We ran r2SCAN+rVV10 on a surface W atom (bonded to 10 W, and to C of the adsorbate; level with the adsorbate-free surface's top heavy atom; one of 2 alike) beside the adsorbed product of the step Ru(dmbd)(CO)3 → Ru(dmbd)(CO)2* + CO* (dmbd = 2,3-dimethylbutadiene) on bare (110)-oriented tungsten surface (coverage 0.88 per nm²) (remark: the product may have lower forms) and found that its shortest W–W bond length is 2.65 angstrom, its length of the longest tungsten–tungsten bond is 3.30 angstrom and its W–C bond length to the adsorbate is 2.09 angstrom.